First-principles data

We ran LAK on r2SCAN geometries on an O atom (bonded to 1 In, 1 Ga and 1 Zn; 2.67 Å from the defect) at an O vacancy holding one H (charge -1; as H on metal; the missing O was bonded to 2 In and 2 Zn; nearest metals Zn at 1.7 Å, Zn at 1.9 Å, In at 2.7 Å, In at 2.7 Å and Ga at 3.2 Å) in a-InGaZnO₄ obtained at a quenching rate of 270 K ps⁻¹ (remark: such values missed their lab check; a learned potential made the glass; metals trap two of the electrons, and in HSE06 such forms are almost never as stable as charge +1; includes a lasting rearrangement of the glass) and found that its quadrupole coupling C_Q of ¹⁷O is 2.39 MHz.